Calculated properties

DFT-LDA predicts that the Co2RhRb2S4(110) surface (No. 69) (4.9-Å-thick slab) has an electron affinity χ of 2.66 eV. PBEsol+DMFT gives the Al5NiCo2Ir2(110) surface (No. 10) (7.9-Å-thick slab) a calculated band gap of 0.00 eV. r2SCAN meta-GGA predicts that LaY5N6 (C2/m) has a mean separation ⟨d⟩ between yttrium and its 6 closest neighbors of 2.471 angstrom. HISS predicts that gallium substituting for platinum (Ga_Pt) in PtTiSr2O6 (No. 87) (1 of 4 replaced) has a calculated maximum gap around the Fermi energy of 3.281 eV, a calculated occupied-unoccupied gap of 0.000 eV and a largest atomic spin magnetic moment of 0.208 μB. DFT (PBEsol) gives the (110) surface of Ti4RuCoCu2 (P4mm) (10.8 Å film) an average nearest-neighbour interatomic distance of 2.472 angstrom, a slab thickness between the outermost nuclei of 8.685 angstrom and a separation of the closest pair of atoms of 2.303 angstrom. DFT (PBEsol) gives RuTiBa2O6 (No. 225) (remark: doubtful: two programs disagree under PBEsol) a DOS near E_F (about ±0.4 eV) of 0.309 states/eV per atom and a largest atomic spin magnetic moment of 1.136 μB. DFT-LDA gives the Ag6Pt7(10-11) surface (No. 166) (13.5-Å-thick slab) (remark: doubtful: it includes the strain energy of another functional's geometry) a surface energy of 1.86 J/m^2. DFT-LDA gives the Cu2PdPt(110) surface (No. 225) (8.4-Å-thick slab) (remark: doubtful) a DOS near E_F (about ±0.2 eV) of 1.450 states/eV per atom. r2SCAN meta-GGA gives the Co3Ti(0001) surface (No. 194) (10.3-Å-thick slab) (remark: doubtful) an average nearest-neighbour interatomic distance of 2.468 angstrom, a slab thickness between the outermost nuclei of 8.427 angstrom and a separation of the closest pair of atoms of 2.411 angstrom. HSE06 hybrid DFT predicts that manganese substituting for cobalt (Mn_Co) in Co4IrNb (No. 216) (1 of 16 replaced) (remark: doubtful: the run may have ended in a false, metastable or unconverged electronic or spin state) has a substitution energy E_sub of -0.80 eV. DFT (PBEsol) predicts that SnGa4Co6Ge3 (No. 5) (remark: doubtful: it relaxed to a cell whose proportions differ from the given one's by over 8%) has a V/N of 13.3 A^3/atom. r2SCAN meta-GGA gives Ge7Sb (No. 160) (remark: doubtful: the k-mesh, or the interpolation on it, may be too coarse) a DOS near E_F (about ±0.4 eV) of 0.582 states/eV per atom.